Crystal  Space group  System  Method  Remark  Result
(101)-oriented α-cristobalite SiO$_2$ with a single-silanol surface concentration of 4.9 × 10¹⁴ cm⁻²  -  surface O atom (bonded to H and Si, and to Al of the adsorbate; level with the adsorbate-free surface's top heavy atom) beside the adsorbed product of the step O-AlMe(OiPr)* + H2O → O-Al(OH)(OiPr)* + CH4 (earlier: AlMe2(OiPr) monomer binds at O-H and loses Me as CH4), areal coverage of 0.61 per square nanometer  r²SCAN on r²SCAN+rVV10 geometries  the product may have lower forms  Bader charge on O in the ground state -1.51 e; net Bader charge of the core-ionized oxygen atom, core-hole charge included -1.05 e
α-Al$_2$O$_3$ (0001) (hydroxylated, bridging OH: 15.3 nm⁻²)  -  surface O atom (bonded to H and 2 Al, and to Zr of the adsorbate; donating 2 H bonds to O; level with the adsorbate-free surface's top heavy atom; one of 3 alike) beside intact adsorbed ZrF4, areal coverage of 0.73 per square nanometer  r²SCAN on r²SCAN+rVV10 geometries  -  Bader charge on O in the ground state -1.49 e; net Bader charge of the core-ionized oxygen atom, core-hole charge included -0.93 e; max–min spread in initial-state O 1s chemical shifts among like atoms 0.23 eV
monoclinic HfO$_2$  #14  In replacing Hf paired with a vacancy on the O sublattice, charge state +1, at the O site coordinated by 3 Hf at 2.04–2.14 Å  r²SCAN  -  q$_{Bader}$(O) for one atom 4.5 Å from the defect center -1.33 e; q$_{Bader}$(O) for one atom 5.1 Å from the defect center -1.33 e; q$_{Bader}$(Hf) for one atom 5.2 Å from the defect center 2.65 e
InGaZnO4  P2/m  interstitial H next to interstitial O, Ga and Zn ordered in rows, charge +1, on the O site with 1 Ga at 1.94 Å and 3 In at 2.21 to 2.23 Å  r²SCAN  -  q$_{Bader}$(O) for one atom 3.4 Å from the defect center -1.28 e; q$_{Bader}$(O) for one atom 3.5 Å from the defect center -1.30 e; q$_{Bader}$(O) for one atom 4.0 Å from the defect center -1.28 e; q$_{Bader}$(Zn) for one atom 4.1 Å from the defect center 1.31 e; q$_{Bader}$(O) for one atom 4.2 Å from the defect center -1.29 e
monoclinic ZrO$_2$  -  Ge replacing Zr paired with a native O interstitial, charge state -2, at the O site coordinated by 3 Zr at 2.05–2.16 Å  r²SCAN  -  q$_{Bader}$(O) for one atom 3.5 Å from the defect center -1.28 e; q$_{Bader}$(O) for one atom 3.6 Å from the defect center -1.34 e; q$_{Bader}$(Zr) for one atom 3.8 Å from the defect center 2.66 e; q$_{Bader}$(O) for one atom 4.0 Å from the defect center -1.33 e